First-principles data

[r2SCAN+rVV10] β-Si3N4(0001) with 6.0 NH2 and 6.0 NH per nm², reaction N-W(NtBu)2(NMe2)* + NH3 → N-W(NtBu)2(NH2)* + HNMe2 (co-reactant's ligand exchange; following N-H* + W(NtBu)2(NMe2)2 → N-W(NtBu)2(NMe2)* + HNMe2; the grafted W is bonded to one NH of the surface), 1.50 nm² cell: length of the new W-N bond in the product = 1.95 Å, length of the new H-N bond in the product = 1.03 Å